According to DFT-r2SCAN, ZrGaH (space group Pnma) has a hydrogen 1s occupation number per atom of 1.0 and a band center ε_1s − EF of occupied H states of -6.28 eV.
According to DFT-r2SCAN, La2Co2Si (space group C2/c) has a silicon 3p occupation number per atom of 2.9 and a band center ε_3p − EF of occupied Si states of -3.11 eV.
At the DFT-r2SCAN level, HfIrGe (space group P-62m) shows a germanium 4p occupation number per atom of 3.0 and a band center ε_4p − EF of occupied Ge states of -4.49 eV.
At the DFT-r2SCAN level, TmNi2Al3 (space group P6/mmm) shows a thulium 5d occupation number per atom of 2.1, a band center ε_5d − EF of occupied Tm states of -2.70 eV, a nickel 3d occupation number per atom of 8.9, a band center ε_3d − EF of occupied Ni states of -2.30 eV, an aluminum 3p occupation number per atom of 2.4 and a band center ε_3p − EF of occupied Al states of -3.60 eV.
According to DFT-r2SCAN, K3IrH6 (space group Fm-3m) has a potassium 3p occupation number per atom of 6.0, a band center ε_3p − E_VBM of occupied K states of -13.25 eV, an iridium 5d occupation number per atom of 8.1, a band center ε_5d − E_VBM of occupied Ir states of -0.96 eV, a hydrogen 1s occupation number per atom of 1.3 and a band center ε_1s − E_VBM of occupied H states of -2.28 eV.
According to r2SCAN+rVV10, C18H14N4O2 (space group P-1) has a carbon 2p occupation number per atom of 2.7, a band center ε_2p − E_VBM of occupied C states of -5.23 eV, a hydrogen 1s occupation number per atom of 0.7, a band center ε_1s − E_VBM of occupied H states of -6.37 eV, an oxygen 2p occupation number per atom of 4.7 and a band center ε_2p − E_VBM of occupied O states of -3.43 eV.
At the DFT-r2SCAN level, Y5Ag2Sb (space group I4/mcm) shows an yttrium 4d occupation number per atom of 2.1, a band center ε_4d − EF of occupied Y states of -1.52 eV, a silver 4d occupation number per atom of 9.7, a band center ε_4d − EF of occupied Ag states of -5.32 eV, an antimony 5s occupation number per atom of 1.5 and a band center ε_5s − EF of occupied Sb states of -9.80 eV.
At the DFT-r2SCAN level, KMnUS3 (space group Cmcm) shows a potassium 3p occupation number per atom of 6.0, a band center ε_3p − EF of occupied K states of -15.04 eV, a manganese 3d occupation number per atom of 5.4, a band center ε_3d − EF of occupied Mn states of -3.45 eV, a uranium 6d occupation number per atom of 2.3 and a uranium 5f occupation number per atom of 3.0.
At the r2SCAN+rVV10 level, BaCuAmSe3 (space group Cmcm) shows a barium 5p occupation number per atom of 6.0, a band center ε_5p − EF of occupied Ba states of -13.19 eV, a copper 3d occupation number per atom of 9.7, a band center ε_3d − EF of occupied Cu states of -2.16 eV, an americium 6d occupation number per atom of 2.1 and an americium 5f occupation number per atom of 6.5.
According to DFT-r2SCAN, ordered BaCu3Ga0.5Al0.5 (space group R-3m) has a barium 5p occupation number per atom of 6.0, a band center ε_5p − EF of occupied Ba states of -13.82 eV, a copper 3d occupation number per atom of 9.8, a band center ε_3d − EF of occupied Cu states of -3.07 eV, a gallium 4s occupation number per atom of 1.5 and a band center ε_4s − EF of occupied Ga states of -6.48 eV.
At the DFT-r2SCAN level, Ca2NiPt4Sb3 (space group P-4m2) shows a nickel 3d occupation number per atom of 8.8, a band center ε_3d − EF of occupied Ni states of -1.74 eV, a platinum 5d occupation number per atom of 9.2, a band center ε_5d − EF of occupied Pt states of -3.68 eV, an antimony 5s occupation number per atom of 1.6 and a band center ε_5s − EF of occupied Sb states of -10.40 eV.
According to r2SCAN+rVV10, In3PS3 (space group Pmn21) has an indium 5s occupation number per atom of 1.0, a band center ε_5s − E_VBM of occupied In states of -6.35 eV, an indium 5p occupation number per atom of 1.6, a phosphorus 3p occupation number per atom of 3.9, a band center ε_3p − E_VBM of occupied P states of -2.74 eV and a sulfur 3p occupation number per atom of 4.6.